Calculated properties

## ordered W0.6Mo0.4Ge0.2Si1.8 (No. 42)
r2SCAN+rVV10 results
density of states N(E) averaged over approximately EF ± 0.4 eV: 0.104 states/eV per atom

## Cd3HgZn3Te7 (R3m), V substituting for Zn (site 1 of 3), 1 in 9
LDA results
remark: doubtful: the moment doesn't fit the electron count, so bands are partly filled on this k-mesh
M_tot per cell: 2.778 μB
maximum atom-resolved spin moment: 2.676 μB